DFT results

formula  symmetry  system  theory  remark  result  measured
tetragonal SnGaTe2  No. 123  neutral gallium vacancy defect, 32-atom cell, from the pure elements  PET-OMAD-S (machine-learned potential)  -  formation energy 0.62 eV  -
orthorhombic CuCdGeO4  No. 26  -  MACE-MPA-0 (machine-learned potential)  -  mean atomic volume 11.5 A^3/atom  -
monoclinic Hg2Cd2MgS2Te3  No. 8  -  DFT (LDA)  -  average distance from Cd to its 4 nearest neighbors 2.718 Å; average distance from Mg to its 4 nearest neighbors 2.548 Å  -
trigonal tantalum mononitride (TaN)  No. 164  neutral nitrogen vacancy defect, 36-atom cell  WC  -  electronic DOS in a window of about ±0.4 eV centered on the Fermi energy 0.341 states/eV per atom  -
monoclinic Mn3MgCaO8  No. 8  -  TPSS  -  hole effective mass mh* harmonically averaged over directions 5.974 m_0; highest spin moment of any atom 2.760 Bohr magnetons  -
HfTiN  Cmmm  (010) surface, 11.3 Å film  DFT-PBE  -  mean nearest-neighbor separation 2.135 Å; separation of the film's two opposite outermost atomic planes 10.41 Å; smallest interatomic separation 2.090 Å  -
orthorhombic zirconium silicon sulfide (ZrSiS)  No. 67  neutral silicon on the sulfur site, under +1.6% of biaxial strain in the (110) plane, 24-atom cell  DFT-PBEsol  -  average outward displacement of the defect's nearest neighbors 0.014 Å; maximum host-atom displacement 0.062 Å  -
trigonal Zn3SiSe  No. 156  -  r²SCAN+D3(BJ)  -  calculated energy band gap 0.00 eV  -
niobium mononitride (NbN)  -  slab model of the (11-20) surface, about 9 Å thick, with Ga for the outermost Nb  DFT (LDA)  -  mean nearest-neighbor separation 2.091 Å; thickness d from the bottommost to the topmost atom 7.864 Å; nearest-neighbour distance from a substitution site to the rest of the slab 2.045 Å  -
β-cesium chloride(110) surface  -  9.8 Å film  DFT-PBEsol  -  E_vac − E_CBM 1.20 eV  -
orthorhombic dimolybdenum carbide(001) surface  -  10.4 Å film  optB88-vdW  -  electronic DOS in a window of about ±0.2 eV centered on the Fermi energy 0.761 states/eV per atom  -
w-BN  P63mc  (11-20) surface, 7.6 Å film  DFT-r2SCAN  -  ionization energy 6.88 eV  -
tetragonal AlBN2  No. 115  lead-for-aluminum substitution, 1 in 8  DFT (LDA)  doubtful: it includes the strain energy of another functional's geometry  substitution energy E_sub 8.57 eV  -
CuTlSe2  I-42d  (110) surface, 4.1 Å film  DFT (LDA)  -  E_vac − E_CBM 4.74 eV  -
rutile HfO2  P42/mnm  -  HSE06@PBE  -  calculated energy band gap 5.67 eV  HfO2 (phase not stated): band gap 6.0 eV (gate dielectric)
monoclinic SiGe  No. 8  gallium-for-silicon substitution (site 2 of 4), 1 in 16  AM05  doubtful: it includes the strain energy of another functional's geometry  substitution energy E_sub 0.32 eV  -
PdNiGeSi  Pmm2  (110) surface, 4.6 Å film  DFT-PBE  -  surface energy per unit area 0.76 J m⁻²  -
VWN2  Imm2  (100) surface, 8.4 Å film  BLYP  doubtful: it includes the strain energy of another functional's geometry  surface energy per unit area 1.96 J m⁻²  -
orthorhombic CdMg2(001) surface  No. 63  12.6 Å film  DFT-PBE  -  surface energy per unit area 0.54 J m⁻²  -
tetragonal Al5CuW2  No. 123  germanium-for-aluminum substitution (next to 6 Al, 2 Cu and 4 W), 1 in 20  DFT-PBEsol  -  substitution energy E_sub 0.53 eV  -
GaAl3P3As  R3m  (11-20) surface, 3.9 Å film  DFT-HSE06  -  ionization energy 6.31 eV  -
silicon (Si)  -  (111) facet, 18.9 Å film, hydrogen-capped  AM05  -  ionization energy 4.61 eV  -
MgZnSi2O6  I222  -  DFT-PBEsol  -  mean atomic volume 14.1 A^3/atom  -
brucite MgH2O2  No. 164  two-dimensional crystal, 2 layers  HSE06@PBE  -  calculated direct gap Eg,dir 5.025 eV  -
tetragonal NbTaSe8I  No. 97  -  MACE-MPA-0 (machine-learned potential)  -  ΔHf -0.59 eV atom⁻¹  -
orthorhombic In2TeS(100) surface  No. 31  8.4 Å film  DFT-HSE06  -  ionization energy 5.79 eV  -
Al2SeS  P-3m1  sheet, 2 layers  DFT-r2SCAN  -  calculated direct gap Eg,dir 2.922 eV  -
Na2PS3  C2/m  (110) surface, 11.1 Å film  LAK  -  ionization energy 5.34 eV  -
cubic AlAgRbKF6  No. 216  neutral fluorine vacancy defect, 40-atom cell  DFT-PBE  -  total spin moment per cell 1 Bohr magnetons; highest spin moment of any atom 0.678 Bohr magnetons  -
NiAs-type chromium monotelluride(11-20) surface  No. 194  8.2 Å film  RPBE  doubtful: it includes the strain energy of another functional's geometry  surface energy per unit area 0.30 J m⁻²  -
monoclinic Zn2Ge2As3P  No. 5  -  DFT-PBE  doubtful: the gap is so narrow that the bands may be inverted  hole effective mass mh* harmonically averaged over directions 0.057 m_0  -
monoclinic NiRuSi4(100) surface  No. 12  18.6 Å film  DFT-PBE  -  vacuum work function 4.98 eV  -